DFT results

[r2SCAN ΔSCF on r2SCAN+rVV10 geometries] hydroxylated α-Al2O3(0001), with 15.3 bridging OH per nm², N atom (in a molecule with no bond to the surface; bonded to 2 C and Hf; accepting an H bond from O; one of 4 alike) of intact adsorbed Hf(NEtMe)4, coverage 0.73 per nm² (remark: not checked against measurements): N 1s CLS (reference: N bound to 2 C and 1 Hf in gas-phase TEMAHf) = -0.52 eV, initial-state N 1s CLS (ref. N bound to 2 C and Hf in TEMAH gas) = 0.22 eV, final-state term ΔE_final of the N 1s binding-energy shift from N with 2 C and one Hf as nearest neighbours in Hf(NEtMe)4 vapour = -0.74 eV
[RPBE ΔSCF on r2SCAN+rVV10 geometries] Ru(0001), with a quarter layer of O in hcp hollows (2×2), N atom (bonded to O and Co) of intact adsorbed Co(CO)3(NO), coverage 0.99 per nm² (remark: not checked against measurements): N 1s CLS with the bare substrate's work function added, vs. gaseous Co(CO)₃(NO) (N site bonded to O and Co) = -2.99 eV
[HSE06 ΔSCF on r2SCAN geometries] wurtzite GaN (P6₃mc), Sn_Ga-Al_Ga associate, charge +1, atom: N with 1 Al at 1.91 Å, 2 Ga at 1.98 Å and 1 Sn at 2.05 Å, 1.9 Å from the defect (remark: such values missed their lab check): N 1s XPS chemical shift relative to the defect-free host = 0.71 eV
[PBEsol ΔSCF on r2SCAN geometries] HfZrO₄ (Pc), Y_Zr-N_O associate, polar orthorhombic phase, Hf and Zr in alternate (001) planes, charge 0, on the O site with 2 Hf at 2.04 to 2.13 Å and 1 Zr at 2.17 Å, atom: N with 1 O at 1.55 Å, 2 Hf at 2.13 to 2.14 Å, 1 Y at 2.41 Å and 1 Zr at 2.83 Å, part of the defect (remark: such values missed their lab check): N 1s BE shift referenced to the nitrogen-on-oxygen defect with charge -1 = 2.24 eV
[HSE06 ΔSCF on r2SCAN geometries] wurtzite AlN (P63mc), Ga on Al's site next to Hf on Al's site, charge -1, atom: N with 3 Al at 1.79 to 1.95 Å and 1 Hf at 2.02 Å, 2.0 Å from the defect (remark: such values missed their lab check): N 1s XPS chemical shift relative to the defect-free host = -2.09 eV
[HSE06 ΔSCF] SiO₂ film on Si₃N₄, N atom (bonded to 3 Si at 1.71 to 1.78 Å; 3.2 Å from the defect's centre; 0.8 Å into the amorphous SiO2 from the interface) at an N vacancy with added Cl (charge 0; 1.9 Å into the amorphous SiO2 from the interface) in a stack (remark: atoms' shifts narrowly missed their lab check; one small model of the interface; atoms move off their sites): XPS binding-energy shift of N 1s from the same atom's defect-free value = 1.10 eV
[PBEsol ΔSCF on r2SCAN+rVV10 geometries] clean C54-TiSi₂(001), N atom (bonded to H, C and Si, and to Si of the surface) of intact adsorbed SiH2(NHtBu)2, coverage 0.64 per nm² (remark: not checked against measurements; the thin slab distorts; the surface is metastable, as it has a lower form; at best metastable, as a reacted form is lower): core-level N 1s binding-energy shift (relative to N bonded to H, C and Si in gaseous SiH2(NHtBu)2, after adding the adsorbate-free surface's work function) = -0.63 eV
[r2SCAN ΔSCF on r2SCAN+rVV10 geometries] clean (111) surface of platinum, N atom (bonded to 2 C and Hf, and to Pt of the surface; one of 2 alike) of intact adsorbed Hf(NMe2)4, coverage 0.94 per nm² (remark: not checked against measurements): N 1s core-level shift relative to N bonded to 2 C and Hf in gas-phase Hf(NMe2)4 (adsorbate-free surface's work function added) = 0.76 eV, initial-state contribution to ΔEB(N 1s), referred to the vacuum level by adding the adsorbate-free slab's work function, relative to the N site with one Hf and 2 C neighbors in Hf[N(CH3)2]4(g) = 3.46 eV, final-state (screening) part of the N 1s shift (relative to N bonded to 2 C and Hf in gaseous Hf(NMe2)4, after adding the adsorbate-free surface's work function) = -2.70 eV
[r2SCAN ΔSCF on r2SCAN+rVV10 geometries] α-cristobalite SiO₂(101) surface with 4.9 single silanol groups per nm², N atom (in C4H12N2Sb; bonded to 2 C and Sb; one of 2 alike) of the adsorbed product of the step O-H* + Sb(NMe2)3 → O-Sb(NMe2)2* + HNMe2, coverage 0.61 per nm² (remark: not checked against measurements; the product may have lower forms; less sure, as electrons probably drifted into a level that the hole pulls down): core-level N 1s binding-energy shift (relative to N bonded to 2 C and Sb in gaseous Sb(NMe2)3) = 0.58 eV, final-state (screening) part of the N 1s shift (relative to N bonded to 2 C and Sb in gaseous Sb(NMe2)3) = -0.54 eV
[RPBE ΔSCF on r2SCAN+rVV10 geometries] clean (111) surface of iridium, N atom (bonded to 2 C and Hf, and to Ir of the surface; one of 2 alike) of intact adsorbed HfCp(NMe2)3, coverage 0.98 per nm² (remark: not checked against measurements; partly dissociated, with a bond stretched by over 18%): core-level N 1s binding-energy shift (relative to N bonded to 2 C and Hf in gaseous HfCp(NMe2)3, a mean over 3 such atoms, after adding the adsorbate-free surface's work function) = 0.79 eV
[r2SCAN ΔSCF] sandwich of non-crystalline ZrO₂ between TiN(001) slabs (oxygen content raised by 5.2 atoms per nm²), N atom (bonded to 6 Ti at 2.07 to 2.15 Å; 3.0 Å from the defect's centre; 2.2 Å into the electrode from the electrode's other outer plane) at O on N's site (4.3 Å into the electrode from the electrode's outer plane) in a stack (remark: atoms' shifts narrowly missed their lab check; one small model of the interface): XPS binding-energy shift of N 1s from the same atom's defect-free value = 0.13 eV
[HSE06 ΔSCF] Si₄O₅N₂/Si(001), N atom (bonded to 3 Si at 1.69 to 1.94 Å; 4.3 Å from the defect's centre; 1.8 Å into the amorphous Si4O5N2 from the interface) at a Si dangling bond (backed by three Si, a model of the Pb1 centre) with added O (charge -1; 0.2 Å into the Si from the interface) in a stack (remark: atoms' shifts narrowly missed their lab check; one small model of the interface): nitrogen 1s binding energy minus its average over the interior of the amorphous Si₄O₅N₂ lacking the defect = -2.15 eV